Calculations on the (0 1 0) face of orthorhombic Cd2 Hg1 O3 in No. 44 (thickness t = 10.8 Å) with DFT-PBEsol yield a surface formation energy of 0.77 J/m2.
With DFT-PBEsol, we obtain for cesium replacing rubidium (Cs(Rb)) in tetragonal F6 Ho1 Na1 Rb2 in No. 87 (sublattice concentration 1/6) a total spin magnetic moment of the cell of 12 μB and a maximum local spin moment of 3.857 μB.